Computed values

Fe2CeGeC in Cmcm | PBEsol | common logarithm of the Kondo scale TK in K: 3.7 | probability of the Ce 4f⁰ configuration (Kondo model): 42 % | energy-averaged 4f-shell hybridization (−3 eV ≤ E − EF ≤ 0): 165 meV
Ru4Nb5Ce in P4/m | PBEsol | common logarithm of the Kondo scale TK in K: 4.1 | probability of the Ce 4f⁰ configuration (Kondo model): 47 % | energy-averaged 4f-shell hybridization (−3 eV ≤ E − EF ≤ 0): 331 meV
Co2CeGe2 in I4/mmm | PBEsol | common logarithm of the Kondo scale TK in K: 3.1 | probability of the Ce 4f⁰ configuration (Kondo model): 23 % | energy-averaged 4f-shell hybridization (−3 eV ≤ E − EF ≤ 0): 133 meV
Ni2CeGe2 in I4/mmm | PBEsol | common logarithm of the Kondo scale TK in K: 2.9 | probability of the Ce 4f⁰ configuration (Kondo model): 21 % | energy-averaged 4f-shell hybridization (−3 eV ≤ E − EF ≤ 0): 123 meV
Rh3Ce2Si5 in Ibam | PBEsol | common logarithm of the Kondo scale TK in K: 3.4 | probability of the Ce 4f⁰ configuration (Kondo model): 32 % | energy-averaged 4f-shell hybridization (−3 eV ≤ E − EF ≤ 0): 123 meV